Computed values

PBEsol predicts that MnFe2B4 (space group Immm) has a density of states within about 0.2 eV of the Fermi level of 0.676 states/eV per atom, a spin polarisation near the Fermi level of -26.89 %, a largest spin moment on one atom of 1.400 μB, a magnetocrystalline anisotropy (positive for an easy axis) of 0.033 meV/atom, a magnetocrystalline anisotropy per volume (positive for an easy axis) of 0.700 MJ/m³ and an orbital moment of the most magnetic element of -0.012 μB.

r2SCAN gives ordered Sn2.5Si1.5Pb (space group Imm2) (+1% (001) biaxial strain) a density of states within about 0.2 eV of the Fermi level of 0.156 states/eV per atom.

r2SCAN+SOC gives ZnPbTi4N2 (space group P-6m2) a density of states within about 0.2 eV of the Fermi level of 0.579 states/eV per atom.

r2SCAN gives AuAg6 (space group R-3m) a density of states within about 0.2 eV of the Fermi level of 0.268 states/eV per atom.

r2SCAN gives rhombohedral LaNiO3 (uniaxial strain ∥ [1-100]: -1.2%) (remark: doubtful: the differences between the cells may be largely numerical noise or rounding) a density of states within about 0.2 eV of the Fermi level of 0.295 states/eV per atom.

PBEsol gives Fe7Pb (space group I4/mmm) a density of states within about 0.2 eV of the Fermi level of 0.767 states/eV per atom, a spin polarisation near the Fermi level of -19.35 %, a shear modulus (Hill average) of 68.99 GPa, a Young's modulus (Hill average) of 182.7 GPa, an elastic constant C11 of 283.0 GPa and an elastic constant C12 of 78.76 GPa.

HSE06 gives RuCoNiCu2Al5 (space group Amm2) a density of states within about 0.2 eV of the Fermi level of 0.200 states/eV per atom, a spin polarisation near the Fermi level of 9.38 % and a largest spin moment on one atom of 1.376 μB.

LDA predicts that TaFe7 (space group Fm-3m) (same cell size and shape as TaPd7) has a density of states within about 0.2 eV of the Fermi level of 1.418 states/eV per atom, a spin polarisation near the Fermi level of -84.71 % and a largest spin moment on one atom of 2.969 μB.

HSE06 predicts that IrRhSi2 (space group P21/m) (+1% biaxial strain in the (010) plane) (remark: doubtful: the average over energy may be far from the value at the Fermi level itself, and can even change the other way) has a density of states within about 0.2 eV of the Fermi level of 0.098 states/eV per atom.

PBEsol gives Mg2BiI (space group P4/mmm) a density of states within about 0.2 eV of the Fermi level of 0.324 states/eV per atom, a mean Fermi velocity of 5.400 10⁵ m/s, an elastic constant C11 of 40.44 GPa, an elastic constant C12 of 51.18 GPa, an elastic constant C13 of 16.91 GPa and an elastic constant C33 of 86.84 GPa.

HSE12+SOC gives Ti5Ir (space group Cmmm) a density of states within about 0.2 eV of the Fermi level of 0.784 states/eV per atom.

OFR2 gives Mg3La3Pt2Ag (space group P-62m) a density of states within about 0.2 eV of the Fermi level of 0.766 states/eV per atom.

LDA gives Ti5WMn4 (space group P4/mmm) (at p = 4 GPa) a density of states within about 0.2 eV of the Fermi level of 1.128 states/eV per atom.

r2SCAN predicts that Fe3Co3Ni (space group I4mm) (-1.2% (110) biaxial strain) has a density of states within about 0.2 eV of the Fermi level of 0.699 states/eV per atom, a spin polarisation near the Fermi level of -63.48 %, a largest spin moment on one atom of 2.910 μB, an energy relative to the unstrained cell of 1.040 meV/atom and a mean in-plane stress, positive in tension of -1.310 GPa.

HSE06 gives Au2SnSb2 (space group R-3m) (+3% (0001) biaxial strain) a density of states within about 0.2 eV of the Fermi level of 0.387 states/eV per atom, an energy relative to the unstrained cell of 5.868 meV/atom and a mean in-plane stress, positive in tension of 1.025 GPa.

r2SCAN gives B19 MoIr a density of states within about 0.2 eV of the Fermi level of 0.650 states/eV per atom and a mean Fermi velocity of 5.701 10⁵ m/s.

r2SCAN predicts that Fe2Pd3Pt2Ni (space group Amm2) (uniaxial strain ∥ [010]: -1.5%) has a density of states within about 0.2 eV of the Fermi level of 0.805 states/eV per atom, a spin polarisation near the Fermi level of -53.09 %, a largest spin moment on one atom of 3.234 μB and a uniaxial stress, positive in tension of -4.058 GPa.

r2SCAN+D3(BJ) predicts that GeSeTe (space group Immm) has a density of states within about 0.2 eV of the Fermi level of 0.210 states/eV per atom.

WC predicts that TiMoGe2Si2 (space group F222) has a density of states within about 0.2 eV of the Fermi level of 0.392 states/eV per atom.

vdW-DF3-opt2 gives TaAgCu (space group P4/nmm) (uniaxial strain ∥ [100]: -1.5%) a density of states within about 0.2 eV of the Fermi level of 0.395 states/eV per atom.

LDA predicts that Fe2MnNi5 (space group Pmmm) has a density of states within about 0.2 eV of the Fermi level of 1.086 states/eV per atom, a spin polarisation near the Fermi level of -11.49 % and a largest spin moment on one atom of 2.542 μB.

r2SCAN gives AgInSe2 (space group R-3m) (+2% uniaxial strain along [11-20], other dimensions held) a density of states within about 0.2 eV of the Fermi level of 0.212 states/eV per atom, a mean Fermi velocity of 3.403 10⁵ m/s, an energy relative to the unstrained cell of 2.878 meV/atom and a uniaxial stress, positive in tension of 2.050 GPa.

GAM gives La2Au4Zn2AlGa (space group C222) (remark: doubtful: the k-mesh, or the interpolation on it, may be too coarse) a density of states within about 0.2 eV of the Fermi level of 0.721 states/eV per atom.

WC gives SrMg2Hg2 (space group I4/mmm) a density of states within about 0.2 eV of the Fermi level of 0.546 states/eV per atom.